DFT results

At the DFT (PBEsol) level, Sc2GaAlS6 [R3, rhombohedral] shows a lowest optical-branch frequency at the BZ center (negative for an imaginary mode) of 82.34 cm-1, a direction-averaged optical dielectric constant of 9.148 and an orientationally averaged refractive index in the long-wavelength limit of 3.025.

At the DFT-LDA level, a freestanding sheet of ZrPI (in-plane εxx = εyy = +2%) shows a lowest optical-branch frequency at the BZ center (negative for an imaginary mode) of 91.41 cm-1.

At the PBE+D3(BJ) level, InGaNAs [I212121, orthorhombic] shows a lowest optical-branch frequency at the BZ center (negative for an imaginary mode) of 73.99 cm-1.

At the DFT (PBEsol) level, WMo [Cmmm, orthorhombic] (+2% equibiaxial strain in (100), other strain components zero) shows a lowest optical-branch frequency at the BZ center (negative for an imaginary mode) of 132.7 cm-1.